Calculated properties

* Lu2Hf3N6 [C2/m]: DFT-PBEsol net magnetization 0.00 μ_B/atom
* CsCdAs [P-6m2]: r2SCAN+rVV10 net magnetization 0.00 μ_B/atom
* MoPo2O7 [P21/c]: DFT (r2SCAN) net magnetization 0.00 μ_B/atom
* Ho3BiS6 [Ia-3]: DFT (r2SCAN) (remark: 4f moments left out) net magnetization 0.00 μ_B/atom
* Ni2Al2Ge [P3m1]: DFT (r2SCAN) net magnetization 0.00 μ_B/atom
* BaHf8C2N8 [P2/m]: DFT (r2SCAN) net magnetization 0.00 μ_B/atom
* Hf8Hg3B4Bi5 [P-6m2]: r2SCAN+rVV10 net magnetization 0.00 μ_B/atom
* InTaSe2 [P-6m2]: r2SCAN+rVV10 net magnetization 0.00 μ_B/atom
* MgZnPN3 [Cc]: r2SCAN+rVV10 net magnetization 0.00 μ_B/atom
* LiCd5InS7 [Pm]: HSEsol net magnetization 0.00 μ_B/atom
* CaZn(SO4)2 [C2/m]: hybrid DFT (HSE06) net magnetization 0.00 μ_B/atom
* MgPt2Al2 [P-3m1]: DFT (r2SCAN) net magnetization 0.00 μ_B/atom
* Ag6BiO8(CO3) [Cc]: r2SCAN+rVV10 net magnetization 0.02 μ_B/atom
* Al2V4O13 [C2/m]: hybrid DFT (HSE06) net magnetization 0.00 μ_B/atom
* Sn9Te10 [P4/mmm]: r2SCAN+rVV10 net magnetization 0.00 μ_B/atom
* Sc2ZrCd2B4 [P-3m1]: DFT (r2SCAN) net magnetization 0.00 μ_B/atom
* Ba2MgGe2 [P4/mbm]: r2SCANh (remark: the magnetic order is undecided) net magnetization 0.07 μ_B/atom
* Na22Sb7S31 [P1]: DFT (r2SCAN) (remark: the magnetic order is undecided) net magnetization 0.02 μ_B/atom
* Y6Ge2SiS14 [P3]: DFT (r2SCAN) net magnetization 0.00 μ_B/atom
* Ga4Al2O9 [C2/m]: hybrid DFT (HSE06) net magnetization 0.00 μ_B/atom
* Th5Bi3 [P63/mcm]: r2SCAN+rVV10 (remark: the magnetic order is undecided) net magnetization 0.16 μ_B/atom
* NiCoTe2 [P-3m1]: DFT (r2SCAN) net magnetization 0.00 μ_B/atom
* TiWO5 [P4/n]: DFT (r2SCAN) net magnetization 0.00 μ_B/atom
* Na2MoO4 [Fd-3m]: hybrid DFT (HSE06) net magnetization 0.00 μ_B/atom